Computed values

BeCdPb2As4 (I-4, No. 82); PET-OMAD-S (machine-learned potential); V/N 26 Å³ per atom
Ta4Te7S (Pm, No. 6), +4.5% biaxial strain in the (001) plane; r²SCAN+D3(BJ); V/N 28 Å³ per atom
LaCoH5 (Immm, No. 71), at 6 GPa; r2SCAN; V/N 8 Å³ per atom
CaCo2As2 (I4/mmm, No. 139); PBEsol; V/N 16 Å³ per atom
Ca2SeF2 (P-3m1, No. 164); PBEsol; V/N 18 Å³ per atom
CH3F2NOS (P-1, No. 2), +2% biaxial strain in the (100) plane; HSE06+D3; V/N 12 Å³ per atom
BaSiP2O8 (C2/m, No. 12); HSE06; V/N 13 Å³ per atom
Pb3CdTe4 (R-3m, No. 166), -1.2% biaxial strain in the (0001) plane; GFN1-xTB (tight binding); V/N 30 Å³ per atom